First-principles data

1. MoPd₂ (Immm, orthorhombic): SevenNet-0 (machine-learned potential) mean atomic volume 15 Å³/atom
2. HfSi2 (C2/c), Zn substituting for Si (next to 6 Hf and 2 Si), 1 in 20: OFR2 (remark: doubtful: it includes the strain energy of another functional's geometry) ΔE_sub 0.1 eV